1. RbNbS₃ (No. 36): SevenNet-0 (machine-learned potential) ΔEf -1.06 eV/atom
2. InGeI3 (Cmcm): DFT (LDA) (remark: doubtful: it includes the strain energy of another functional's geometry) ΔEf -0.66 eV/atom